DFT results

| compound | system | method | remark | In 1s binding energy shift without final-state effects, relative to the In average in the defect-free film [eV] | In 1s binding energy shift in the initial-state approximation, relative to the same atom without the defect [eV] |
|---|---|---|---|---|---|
| amorphous InGaZnO4 | In atom (bonded to 6 O; to 5 O without the defect; 3.80 Å from the defect) at interstitial H (charge -1; as H on metal; nearest metals Ga at 1.6 Å, Zn at 1.8 Å, Zn at 2.9 Å, Ga at 3.1 Å and Zn at 3.5 Å) | DFT-r2SCAN | not checked against measurements; a learned potential made the glass; usually not the lowest form at this charge; includes a lasting rearrangement of the glass; without the cell's charged background, about 0.2 eV higher per unit of positive charge; with the core hole its sign may differ | -0.23 | -0.22 |